Calculated properties

With DFT-LDA, we obtain for GeO2 in P41212 (at 6 GPa) an enthalpy relative to the P6222 phase of -193.5 meV atom⁻¹.